Computed values

Compound & Space group & System & Functional & Remark & Electron work function [eV] \\
\hline
In$_2$PdSc(0 0 1) surface & Cmcm, no. 63 & 3.6 Å thick film & HSE12s & - & 3.81 \\
ScGeTe & P4/nmm & (100) surface, 9.6 Å film & r2SCAN+SOC & - & 4.54 \\
YLa$_2$Mg(1 1 0) surface & P4mm, no. 99 & 10.4 Å thick film & HSE06 & - & 2.99 \\
Cu2SiTe3 & Cc & (010) surface, 12.5 Å film & PBEsol & doubtful & 4.88 \\
GaRu$_3$Ti$_2$(10$\bar{1}$0) surface & P$\bar{3}$m1, no. 164 & 3.7 Å thick film & PBEsol & - & 4.38 \\
In$_2$ScN$_3$(10$\bar{1}$0) surface & P$\bar{3}$m1, no. 164 & 11.3 Å thick film & HSE06 & - & 5.00 \\
Al$_2$NiIr$_2$Ru$_3$ & - & (110)-oriented film, ~8 Å thick, indexed on the ordered crystal's axes, outermost Al replaced by Ga & HSE03 & - & 5.07 \\
GaIr$_3$Hf$_3$Ge$_2$(10$\bar{1}$0) surface & P$\bar{6}$2m, no. 189 & 22.5 Å thick film & HSE06 & - & 4.14 \\
B2 uranium monoantimonide(1 1 0) surface & - & 15.6 Å thick film & rVV10 & - & 4.03 \\
InNiSc$_2$(1 1 0) surface & P4/mmm, no. 123 & 9.0 Å thick film & PBEsol & - & 3.78 \\
Al$_4$Ni$_5$Zr(1 1 0) surface & P4/mmm, no. 123 & 8.2 Å thick film & r2SCAN & - & 4.42 \\
Rh$_8$Cr(1 0 0) surface & I4/mmm, no. 139 & 8.0 Å thick film & HISS & - & 4.03 \\
AuBa$_2$Si(11$\bar{2}$0) surface & R3m, no. 160 & 6.7 Å thick film & PBEsol & - & 2.51 \\
Pb4S3Se & Pmmn & (100) surface, 10.5 Å film & WC & - & 4.22 \\
Pd$_2$Pt$_3$Fe$_5$(1 0 1) surface & P4/mmm, no. 123 & 10.6 Å thick film & PBEsol & - & 4.67 \\
HfGa2 & Cmmm & (100) surface, 5.9 Å film & r2SCAN & - & 4.14 \\